Calculated properties

crystal & symmetry & functional & theoretical smallest direct gap [eV] \\
\hline
rhombohedral Hg$_{2}$Zn$_{2}$Se$_{3}$Te & R3m & M06-SX & 0.710 \\